Computed values

HSE06 predicts that the (Ca_Ga + Si_Ga) complex in Ga1 N1 (charge +1, spin 1/2, about C1 symmetry, nucleus: Ga with 4 N at 1.94 to 1.95 Å, 3.38 Å from the atom with the most spin) (remark: the isotropic part lacks core polarization) has an isotropic ⁶⁹Ga hyperfine coupling a of -11.5 MHz and an axial ⁶⁹Ga hyperfine coupling b (A∥ = a + 2b) of 0.54 MHz.